{"compound": "(112̄0)-oriented Ti₃TaAl₂C₂ surface", "space_group": "P3m1, trigonal", "system": "7.6 Å thick film", "method": "HSE06 hybrid DFT", "N(E) within ~0.2 eV of EF [states/eV per atom]": 0.380}
{"compound": "(112̄0)-oriented YNi₄ZnSn₂ surface", "space_group": "R3̄m, rhombohedral", "system": "8.4 Å thick film", "method": "r2SCAN meta-GGA", "N(E) within ~0.2 eV of EF [states/eV per atom]": 0.661}
{"compound": "(1 1 0)-oriented Hf₂AgCu surface", "space_group": "P4mm, tetragonal", "system": "7.0 Å thick film", "method": "r2SCAN+SOC", "N(E) within ~0.2 eV of EF [states/eV per atom]": 0.730}
{"compound": "4H-Ag", "space_group": "P63/mmc", "system": "(10-11) surface, 6.6 Å film", "method": "r2SCAN meta-GGA", "N(E) within ~0.2 eV of EF [states/eV per atom]": 0.314}